Calculated properties

crystal	symmetry	functional	result	lab value
lithium lanthanum oxide LiLaO2	P21/c	DFT (r2SCAN)	density 5.64 g/cm³; energy relative to the most stable decomposition products 10 meV per atom; cohesive energy Ec 5.83 eV/atom	-
skutterudite CoP3	-	DFT (r2SCAN)	density 4.44 g/cm³; energy relative to the most stable decomposition products -122 meV per atom; cohesive energy Ec 4.23 eV/atom; DOS(EF) 0.01 per eV per atom	density 4.41 g/cm³ (skutterudite, 298 K, X-ray density)
barium thorium arsenide Ba2ThAs2	R-3m	r2SCAN+rVV10	density 5.62 g/cm³; energy relative to the most stable decomposition products 52 meV per atom; cohesive energy Ec 4.67 eV/atom; DOS(EF) 0.55 per eV per atom	-
BeSiN2	Pmc21	DFT (r2SCAN)	density 3.26 g/cm³; energy relative to the most stable decomposition products 6 meV per atom; cohesive energy Ec 5.90 eV/atom	BeSiN2 (wurtzite, P63mc): density 3.24 g/cm³ (X-ray density)
actinium telluride AcTe	Fm-3m	r2SCAN+rVV10	density 7.92 g/cm³; energy relative to the most stable decomposition products -105 meV per atom; cohesive energy Ec 4.91 eV/atom; DOS(EF) 0.62 per eV per atom	-
praseodymium aluminum silicide PrAlSi2	P-3m1	DFT (r2SCAN)	density 4.39 g/cm³; energy relative to the most stable decomposition products 27 meV per atom; DOS(EF) 0.26 per eV per atom	-
Dy2CO	R-3m	DFT (r2SCAN)	density 9.62 g/cm³; DOS(EF) 0.038 per eV per atom	-
cesium rubidium silicide Cs3RbSi4	Cc	DFT (r2SCAN)	density 3.21 g/cm³; energy relative to the most stable decomposition products 11 meV per atom; cohesive energy Ec 2.83 eV/atom	-
lithium chromium oxide LiCr3O8	C2/m	r2SCAN+U	density 3.44 g/cm³; energy relative to the most stable decomposition products -14 meV per atom	-
Li3LaP2	P-3m1	DFT (r2SCAN)	density 3.43 g/cm³; energy relative to the most stable decomposition products -17 meV per atom; cohesive energy Ec 3.73 eV/atom	-
lithium gold fluoride LiAuF4	P-42c	DFT (r2SCAN)	density 4.13 g/cm³; energy relative to the most stable decomposition products 108 meV per atom; cohesive energy Ec 3.23 eV/atom	-
Mg2SI2	P3m1	r2SCAN+D3	density 3.79 g/cm³; energy relative to the most stable decomposition products 173 meV per atom	-
calcium manganese oxide Ca2Mn3O8	R-3m	r2SCAN+rVV10	density 4.16 g/cm³; energy relative to the most stable decomposition products 41 meV per atom; cohesive energy Ec 5.43 eV/atom	-
B2 ZnAu	Pm-3m	DFT (r2SCAN)	density 13.93 g/cm³; energy relative to the most stable decomposition products 14 meV per atom; DOS(EF) 0.23 per eV per atom	-
Sm2O2Te	I4/mmm	DFT (PBE)	density 7.37 g/cm³; energy relative to the most stable decomposition products -132 meV per atom	-
Hg4SeF6	Fd-3m	DFT (r2SCAN)	density 8.57 g/cm³; energy relative to the most stable decomposition products 24 meV per atom; cohesive energy Ec 2.26 eV/atom	-